| Crystal | Space group | Method | Remark | Result |
|---|---|---|---|---|
| K2SeO4 | I4/mmm | MACE-MPA-0 (machine-learned potential) | - | shear modulus (Hill average) 25.37 GPa; Young's modulus (Hill average) 61.27 GPa; elastic constant C11 113.6 GPa; elastic constant C12 20.64 GPa; elastic constant C13 15.73 GPa; elastic constant C33 34.06 GPa |
| Pb5C3Ge2 | I-4m2 | WC | doubtful | density of states within about 0.2 eV of the Fermi level 0.155 states/eV per atom |